compound	symmetry	system	functional	work function [eV]
PtPd<sub>3</sub>	P-6m2	(11-20) face, 8.2 Å film	GGA-PBEsol	5.07
Nb2TiSe6	-	sheet	r²SCAN+rVV10	5.18
In<sub>8</sub>Al	-	film, in (100) orientation,, about 10 Å thick, with Ga for the outermost In	r²SCAN	4.00
Hf6GeAs2	P-62m	(10-10) surface, 12.4 Å film	HSE12s	3.84